Calculated properties

Compound & Symmetry & Theory & Average volume per atom [A^3/atom] \\
\hline
LiS$_2$Sn & R$\bar{3}$m, No. 166 & r2SCAN meta-GGA & 19.4 \\
Ca$_3$Ge$_2$Sr & Pmc2$_1$, No. 26 & DFT (PBEsol) & 28.5 \\
AgPt & P4/nmm, No. 129 & r2SCAN meta-GGA & 16.1 \\
As$_2$Mg$_2$Pt$_5$ & P4/mmm, No. 123 & DFT-LDA & 16.3 \\